Simulation summary

According to DFT (LDA), the MgZn2O3(11-20) surface (P3m1) (6.4 Å film) has a CBM depth below vacuum of 4.12 eV.